Simulation summary

| Crystal | Symmetry | Case | Functional | Remark | Isotropic ⁶⁷Zn hyperfine coupling a [MHz] | Axial ⁶⁷Zn hyperfine coupling b (A∥ = a + 2b) [MHz] |
|---|---|---|---|---|---|---|
| wurtzite ZnO | P63mc | vanadium (V, which isn't a vacancy) on Zn's site, charge +1, spin 1, about C3v symmetry, nucleus: Zn with 4 O at 1.95 to 2.02 Å, 3.27 Å from the atom with the most spin, mean of 6 alike | r²SCAN on HSE06 geometries | the isotropic part lacks core polarization | 4.00 | 0.20 |